r2SCAN predicts that the 121Sb Mössbauer parameters of cubic Co₂₂B₆Sb [No. 225] has an isomeric shift of Sb referred to InSb of 3.87 mm/s and a quadrupole coupling eQV_zz at the Sb site of 0.00 mm/s.
r2SCAN predicts that monoclinic intermetallic La₈CoAg₂ [No. 12] has a Fermi-level density of states of 0.97 per eV per atom.